Simulation summary

Within PET-OMat-S (machine-learned potential), tetragonal Mo₇Mn (space group P4/mmm, #123) is found to have a V/N of 15 A^3/atom. Within vdW-DF-C09, tetragonal Cu₂PtSc₂ (space group I4/mmm, #139) is found to have a calculated VBM–CBM gap of 0.0 eV. Within PBEsol, rhombohedral WMoLu₂N₆ (space group R3, #146) is found to have a V/N of 12 A^3/atom. cubic AlNiRu₂ (space group Fm3̄m, #225) (biaxially strained by +1% in the (001) plane) was studied in PBEsol, where its V/N equals 13 A^3/atom.